rVV10 predicts that Ta₃PdPt₂ (No. 123) (remark: doubtful: it includes the strain energy of another functional's geometry) has an E_f of -0.45 eV per atom.

hybrid DFT (HSE06) predicts that Sr2ZrAu3Sb4 (P-4m2) has an E_f of -0.61 eV per atom.

DFT (PBEsol) gives Re₄S₂Se₅Te (No. 156) (remark: doubtful: it includes the strain energy of another functional's geometry) an E_f of -0.12 eV per atom.

AM05 predicts that Mg₃Hg₃Se₄Te₂ (No. 156) has an E_f of -0.67 eV per atom.

hybrid DFT (HSE06) predicts that InAl₃Sb₃As (No. 156) (remark: doubtful: it includes the strain energy of another functional's geometry) has an E_f of -0.29 eV per atom.

DFT (r2SCAN) predicts that WTi₄C₅ (No. 160) has an E_f of -0.30 eV per atom.

SevenNet-l3i5 (machine-learned potential) predicts that Zr₄B₂SbS (No. 187) has an E_f of -0.97 eV per atom.

SevenNet-l3i5+D3(BJ) (machine-learned potential) gives BaScLiSSe₂ (No. 63) an E_f of -1.89 eV per atom.

hybrid DFT (HSE06) gives NaBrF₆ (No. 166) an E_f of -1.33 eV per atom.

MS0 predicts that Pb₂SnSiP₄ (No. 82) has an E_f of 0.12 eV per atom.

DFT (PBEsol) predicts that K₂GeBr₃Cl₂I (No. 8) has an E_f of -1.23 eV per atom.

RPA@PBEsol gives NbCo₂Si (No. 225) (remark: doubtful: it includes the strain energy of another functional's geometry) an E_f of -0.28 eV per atom.

DFT (PBEsol) gives BiSbSe₃ (No. 9) an E_f of -0.23 eV per atom.

r2SCAN+rVV10 predicts that Ta₈Te₃ (No. 166) has an E_f of 0.34 eV per atom.

rVV10 predicts that C₈H₆N₂O₂Te₄ (No. 2) has an E_f of -0.01 eV per atom.

MACE-MPA-0 (machine-learned potential) gives YNiSn₂ (No. 63) an E_f of -0.52 eV per atom.

DFT (LDA) gives BaSr2Sc2O6 (I4/mmm) (remark: doubtful: it includes the strain energy of another functional's geometry) an E_f of -3.45 eV per atom.

DFT (LDA) gives YCd₄ (No. 51) (remark: doubtful: it includes the strain energy of another functional's geometry) an E_f of -0.26 eV per atom.

BEEF-vdW predicts that Mg4RuZn3 (P4/mmm) has an E_f of -0.07 eV per atom.

r2SCAN+D3(BJ) gives Ga₂Al₄P₅As (No. 156) an E_f of -0.63 eV per atom.

DFT (r2SCAN) gives HfNb₂Sn (No. 11) an E_f of -0.21 eV per atom.

DFT (PBEsol) gives Ca₆Cr₂O (No. 225) (remark: not the ground state) an E_f of -0.22 eV per atom.

PET-MAD-S 1.6 (machine-learned potential) predicts that NaLiAgF₆ (No. 163) has an E_f of -1.94 eV per atom.

DFT (PBEsol) predicts that VZr₅C₆ (No. 12) has an E_f of -0.79 eV per atom.